At the r²SCAN+rVV10 level, a free-standing 6-cation-layer (011̄1) slab of hexagonal P-3m1 La₂O₃ (p(2×1), on each face 1 sets of 3 O exchanged for 2 N per 55 Å² cell, hkl on a = 3.9, b = 3.9, c = 6.1 Å) (remark: not checked against measurements) shows a mean N–cation bond distance, N with 6 cation neighbors, film interior of 2.67 angstrom and a mean Bader partial charge of 6-fold cation-coordinated N in the film interior of -1.74 e.